We ran hybrid DFT (HSE06) on a •Ge≡Si3 dangling-bond center close to the SiO2/relaxed Si0.75Ge0.25(001) interface (0.5 Å into the Si0.75Ge0.25 from interface 2, total charge 0, reaction: Ge• + HF → Ge-F + H) (remark: one path at one site in one model; not checked against measurements) and found that its energy of the initial state relative to the neutral dangling bond alone and HF in the gas is -0.16 eV, its energy of the transition state relative to the neutral dangling bond alone and HF in the gas is 1.97 eV, its energy of the final state relative to the neutral dangling bond alone and HF in the gas is 1.48 eV and its reaction energy from separated reactants to separated products is 1.42 eV. When a Ga dangling bond back-bonded to three N atoms near the interface of Si3N4 on the polar faces of GaN (0.6 Å into the GaN from interface 1, the Ga face, (0001), of GaN against Si3N4, total charge 0, reaction: Ga• + HF → Ga-F + H) is calculated with r2SCAN+rVV10 (remark: one path at one site in one model; the released atom ends up bonded, not free; an end point may not be fully relaxed; not checked against measurements), the energy of the initial state relative to the neutral dangling bond alone and HF in the gas is 0.37 eV.